Sr2BiScO6 (P21/c) was studied in derived from AMSET without the carriers' screening of phonons (r2SCAN's bands fitted to HSE06's, with spin-orbit coupling), and from the phonons' Boltzmann equation (r2SCAN+rVV10), where its maximum n-type thermoelectric figure of merit at 300 K using the computed κL equals 0.0218.
Within derived from AMSET without the carriers' screening of phonons (r2SCAN's bands fitted to HSE06's, with spin-orbit coupling), and from the phonons' Boltzmann equation (r2SCAN), γ-BLiO₂ is found to have a maximum n-type thermoelectric figure of merit at 300 K using the computed κL of 0.0029.
zinc-blende CdS was studied in derived from AMSET without the carriers' screening of phonons (r2SCAN's bands fitted to HSE06's, with spin-orbit coupling), and from the phonons' Boltzmann equation (r2SCAN), where its maximum n-type thermoelectric figure of merit at 300 K using the computed κL equals 0.0042.
Within derived from AMSET without the carriers' screening of phonons (r2SCAN's bands fitted to HSE06's, with spin-orbit coupling), and from the phonons' Boltzmann equation (r2SCAN+rVV10), Be₄SeTe₃ (P-4m2) is found to have a maximum n-type thermoelectric figure of merit at 300 K using the computed κL of 0.005.
AgMg2InTe4 (I-42m) was studied in derived from AMSET without the carriers' screening of phonons (r2SCAN's bands fitted to HSE06's, with spin-orbit coupling), and from the phonons' Boltzmann equation (r2SCAN+rVV10), where its maximum n-type thermoelectric figure of merit at 300 K using the computed κL equals 0.0376.
TlSbP2S6 (P21) was studied in derived from AMSET without the carriers' screening of phonons (r2SCAN's bands fitted to HSE06's, with spin-orbit coupling), and from the phonons' Boltzmann equation (r2SCAN+rVV10), where its maximum n-type thermoelectric figure of merit at 300 K using the computed κL equals 0.075.
PbLa₂Te₄ (lead lanthanum telluride) (C2/m) was studied in derived from AMSET without the carriers' screening of phonons (r2SCAN's bands fitted to HSE06's, with spin-orbit coupling), and from the phonons' Boltzmann equation (r2SCAN+rVV10), where its maximum n-type thermoelectric figure of merit at 300 K using the computed κL equals 0.105.
Mg2SnGeN4 (Pmn21) was studied in derived from AMSET without the carriers' screening of phonons (r2SCAN's bands fitted to HSE06's, with spin-orbit coupling), and from the phonons' Boltzmann equation (r2SCAN), where its maximum n-type thermoelectric figure of merit at 300 K using the computed κL equals 0.0023.
Within derived from AMSET without the carriers' screening of phonons (r2SCAN's bands fitted to HSE06's, with spin-orbit coupling), and from the phonons' Boltzmann equation (r2SCAN), orthorhombic GeN₂Zn is found to have a maximum n-type thermoelectric figure of merit at 300 K using the computed κL of 0.002.
Bi₂In₄S₉ (bismuth indium sulfide) (P-3c1) was studied in derived from AMSET without the carriers' screening of phonons (r2SCAN's bands fitted to HSE06's, with spin-orbit coupling), and from the phonons' Boltzmann equation (r2SCAN), where its maximum n-type thermoelectric figure of merit at 300 K using the computed κL equals 0.0453.
In₂Se₄Te (I4/m) was studied in derived from AMSET without the carriers' screening of phonons (r2SCAN's bands fitted to HSE06's, with spin-orbit coupling), and from the phonons' Boltzmann equation (r2SCAN+rVV10), where its maximum n-type thermoelectric figure of merit at 300 K using the computed κL equals 0.076.
α-HO₂Sc was studied in derived from AMSET without the carriers' screening of phonons (r2SCAN's bands fitted to HSE06's, with spin-orbit coupling), and from the phonons' Boltzmann equation (r2SCAN), where its maximum n-type thermoelectric figure of merit at 300 K using the computed κL equals 0.018.